First-principles data

PBE0@PBE run on WSTe [R3m] finished: theoretical smallest direct gap = 2.789 eV
PBEsol+D3(BJ) run on Si5C [I-4m2] (remark: doubtful: it includes the strain energy of another functional's geometry) finished: E_f = 0.22 eV atom⁻¹
DFT (LDA) run on SiSn [P1], P substituting for Si (site 4 of 4), 1 in 16 (remark: doubtful) finished: D(E) averaged from about 0.4 eV below to about 0.4 eV above EF = 0.167 states/eV per atom
DFT-PBE run on Pb3Bi5SbTe12, 2D sheet finished: electron affinity (EA) = 4.42 eV
DFT-r2SCAN run on In5GaN6(10-10) surface [P31m], 15.6 Å thick finished: electron affinity (EA) = 4.80 eV
r²SCAN+D3(BJ) run on WMoTe4 [P21/m] finished: D(E) averaged from about 0.4 eV below to about 0.4 eV above EF = 0.287 states/eV per atom
DFT (LDA) run on H5AsP2O10 [P-1] finished: E_f = -1.76 eV atom⁻¹
DFT-HSE06 run on GaAl2As2Sb(11-20) surface [P3m1], 4.1 Å thick finished: theoretical smallest direct gap = 2.453 eV
DFT-PBE run on lutecium(11-20) surface [P63/mmc], 8.8 Å thick finished: D(E) averaged from about 0.2 eV below to about 0.2 eV above EF = 1.870 states/eV per atom
DFT (LDA) run on BaSr3F8 [Pm-3m] finished: speed of sound (shear waves, polycrystal) = 2.750 km s⁻¹, θD^el = 363.3 K
WC run on ordered Hf0.5Ti0.5Ge0.5Si0.5O4 [I-4m2] finished: effective mass of electrons = 0.38 m₀
DFT-PBE run on Au4Ag(001) surface [C2/m], 18.4 Å thick finished: D(E) averaged from about 0.2 eV below to about 0.2 eV above EF = 0.298 states/eV per atom
PET-OMAD-S (machine-learned potential) run on Cs2YAgCl6 [Fm-3m], substitutional Cu on the Ag site (Cu_Ag), 1 out of 4 finished: ΔE_sub = 0.31 eV
DFT-PBEsol run on Si3CGe2 [P3m1], substitutional B on the Si site (B_Si) (next to 1 C), 1 out of 12 finished: ΔE_sub = -0.16 eV
DFT-PBE run on ordered Mg0.5Zn0.5O [P3m1], substitutional N on the O site (N_O) (site 6 of 6), 1 out of 18 (remark: doubtful: it includes the strain energy of another functional's geometry) finished: ΔE_sub = 4.54 eV
DFT-PBE run on β-Sn [I41/amd] finished: unit-cell edge length a = 5.932 Å, unit cell dimension c = 3.228 Å, volumetric mass density = 6.942 g cm⁻³, average nearest-neighbor distance = 3.074 Å, minimum interatomic distance = 3.074 Å [expt.: a = 5.83 Å (β), density 7.31 g/cm³ (white tin (tetragonal))]
DFT-PBE run on KAu4Ge2 [I4/mcm] finished: E_f = -0.13 eV atom⁻¹
DFT (LDA) run on HfZrNbN3 [Fmm2] finished: D(E) averaged from about 0.4 eV below to about 0.4 eV above EF = 0.382 states/eV per atom
DFT-PBEsol run on titanium disilicide, film, in (001) orientation,, ca. 8 Å thick, outermost titanium exchanged for zirconium finished: D(E) averaged from about 0.2 eV below to about 0.2 eV above EF = 0.563 states/eV per atom
LAK run on NbVO5(100) surface [Pmn21], 5.6 Å thick (remark: doubtful: it includes the strain energy of another functional's geometry) finished: surface energy per unit area = 0.60 J/m2
DFT (LDA) run on TlBiCl4(010) surface [Cmmm], 10.1 Å thick finished: electron affinity (EA) = 4.83 eV
DFT-r2SCAN run on LaTaN2O [Fmmm], substitutional Si on the N site (Si_N) (6-fold site), 1 out of 12 finished: theoretical energy gap between occupied and unoccupied states = 0.000 eV
PET-OMat-S (machine-learned potential) run on AlBNSb [R3m] finished: atomic volume = 14.9 A^3/atom
DFT-PBEsol run on MgCd2ZnO4 [P3m1] finished: bulk modulus = 112 GPa
DFT-HSE06 run on Ge2Sc2S5 [P-3m1], sheet, 2 layers finished: ionization potential = 6.22 eV
DFT-PBEsol run on Ni2GaAl2 [P3m1] finished: theoretical VBM–CBM gap = 0.00 eV
PET-OMAD-S (machine-learned potential) run on ordered In0.6Al0.4P(11-20) surface [R3m], 6.1 Å thick finished: surface energy per unit area = 0.82 J/m2
DFT-r2SCAN run on SnGeSb2Te5 [Cm], (010) surface, 12.4 Å film finished: ionization potential = 4.65 eV
DFT-PBE run on W5Mo(010) surface [Cmmm], 9.0 Å thick finished: average nearest-neighbor distance = 2.691 Å, vertical distance between the film's topmost and bottommost nuclei = 6.623 Å, minimum interatomic distance = 2.676 Å
rVV10 run on TiMoS2Se2 [P3m1] finished: unit-cell edge length a = 3.363 Å, unit cell dimension c = 12.58 Å
r²SCAN+D3(BJ) run on BiTaS4 [Cm], neutral Bi vacancy defect (Vac_Bi), 36-atom host supercell finished: D(E) averaged from about 0.4 eV below to about 0.4 eV above EF = 0.217 states/eV per atom
DFT-r2SCAN run on TiNbN2 [I41/amd] finished: unit-cell edge length a = 4.335 Å, unit cell dimension c = 8.651 Å